Within rev-vdW-DF2, the band of the Mo-Cl stretch of Cl bonded to Mo (mixed with the skeletal bend at Mo bonded to Cl, two O and Si; one mode per cell) at the reacting site after the step Si-H* + MoO2Cl2 → Si-MoO2Cl* + HCl on Si(100)-(2×1)-H phase with all dimers doubly occupied as H–Si–Si–H (cell area 1.2 nm²) (remark: not checked against measurements; the product may have lower forms) is found to have an IR intensity per cell with the field normal to the surface of 11 km/mol.
Within r²SCAN+rVV10, a ferroelectric Pca2_1 Hf<sub>0.5</sub>Zr<sub>0.5</sub>O<sub>2</sub>(111) film sandwiched between Ru(0001) electrodes under short-circuit conditions (6 cation planes thick, ordered alloy, hcp Ru strained to fit the film, abrupt single-domain model, polarization counted from cubic fluorite, polarized from bottom to top, with one O vacancy just above cation plane 1 from the bottom (by its place in the cubic fluorite), on a site that is threefold in the bulk, one per 45 Å², neutral cell) (remark: not checked against measurements) is found to have a post-relaxation distance from the vacant lattice site to the closest Zr of 2.22 Å, a post-relaxation distance from the vacant lattice site to the closest Ru of 2.47 Å, a post-relaxation distance from the vacant lattice site to the closest O of 1.92 Å and a post-relaxation distance from the vacant lattice site to the closest Hf of 2.17 Å.
Within r²SCAN ΔSCF, an O atom (bonded to 3 Hf at 2.00 to 2.13 Å; 2.8 Å from the defect's centre; 4.2 Å into the monoclinic HfO2(010) from the electrode's outer plane) at F on O's site (2.0 Å into the monoclinic HfO2(010) from the electrode's outer plane) in a stack of TiN(001)/m-HfO<sub>2</sub>(010)/TiN(001) stack with 3.7 extra O atoms per nm² (remark: atoms' shifts narrowly missed their lab check; one small model of the interface; the oxide's binding energies are probably too high) is found to have an O 1s CEBE (zero at E<sub>F</sub>, scale calibrated to one measured line) of 530.82 eV.
the reaction cyclo[C(CH(CH3)2)CHCHC(CH3)(O)CHCH]* → cyclo[C(CH(CH3)2)CHCC(CH3)(O)CHCH]* + H* on Ru(10-15) was studied in harmonic transition-state theory on r²SCAN+rVV10//rev-vdW-DF2 (remark: the same calculation in rev-vdW-DF2 missed its lab check on barriers), where its log10 of the forward rate coefficient in s⁻¹ at 200 °C equals 7.8, its log10 of the forward rate coefficient in s⁻¹ at 300 °C equals 8.6, its log10 of the forward rate coefficient in s⁻¹ at 400 °C equals 9.2 and its lg(k<sub>rev</sub>/s⁻¹) at 300 °C, site-normalised, unit coverages equals 5.7.
interstitial Cu in amorphous TeO<sub>2</sub> (charge state q = +1, arithmetic mean over cells) was studied in r²SCAN (remark: a learned potential made the glass), where its Bader net charge q<sub>B</sub> of Cu at the top of the migration barrier equals 0.78 e, its M<sub>tot</sub> at the migration TS equals 0 Bohr magnetons, its shortest interatomic distance to Cu at the migration transition state equals 1.98 Å and its E<sub>strain</sub>(TS) of the amorphous host, migration equals 1.29 eV.
Within ωB97M-V//ωB97X-D3(BJ), the gas-phase dissociation SiMe2(nBu) → SiMe2 + nBu (remark: not checked against measurements) is found to have a BDE(0 K) of 2.42 eV.
Within HSE, an O vacancy with extra NH, near the a-Al<sub>2</sub>O<sub>3</sub>/a-InGa<sub>3</sub>Zn<sub>2</sub>O<sub>8</sub> interface (0.7 Å from interface 1 on the amorphous Al<sub>2</sub>O<sub>3</sub> side) (remark: one site in one model; includes a wider rearrangement of the stack; this method missed its lab check) is found to have a (+2/0) charge transition level above the a-InGa<sub>3</sub>Zn<sub>2</sub>O<sub>8</sub> VBM of 1.41 eV.
An ordered monolayer of the thiol C6H5F9S (R-SH → RS* + H*, R = 1H,1H,2H,2H-perfluorohexyl, H* on a surface anion) on clean Cu<sub>2</sub>O(111) (3.23 molecules/nm², 1 per cell) was studied in optB88-vdW on rev-vdW-DF2 geometries (remark: this kind of calculation missed its lab check; such changes were mostly too negative; a non-stoichiometric surface may be more stable; includes a rearrangement of the surface), where its coating-induced vacuum level shift without band bending equals -0.63 eV.